Computed values

Ti<sub>2</sub>AgAu<sub>3</sub> [Imma, No. 74] was studied in OFR2 (remark: doubtful: it includes the strain energy of another functional's geometry), where its ΔE<sub>mix</sub> vs. P4/nmm TiAg<sub>2</sub> and P4/nmm TiAu<sub>2</sub> equals -54.28 meV per atom.